First-principles data

compound & symmetry & system & functional & result \\
\hline
tetragonal ordered Mg$_{0.2}$Zn$_{0.8}$Te & I$\bar{4}$, no. 82 & temperature: 300 & HSE06 & κ$_L$ along c at 300 K (HSE06, phonon BTE) 13.95 W/m·K \\
n = 3 Ruddlesden–Popper O$_{10}$Sr$_4$Ti$_3$ & - & - & r2SCAN, from the elastic constants & v$_L$ (polycrystal) 7.62 km/s; S-wave velocity V$_S$ of the polycrystalline aggregate 4.42 km/s; Debye temperature (T$_D$) derived from the elastic tensor 627 K \\
rhombohedral O$_{12}$OsPr$_6$ & R$\bar{3}$, no. 148 & gap: own, wavelength: 193, period: 100, width: 30, height: 150 & r2SCAN with the gap of VASP's r2SCAN, with independent particles & 193 nm refractive index (RI) of the film 2.56; optical constant k of the film at 193 nm 0.84 \\
tetragonal NiV$_8$ & I4/mmm, no. 139 & - & r²SCAN & net spin moment 0.0 μB/atom \\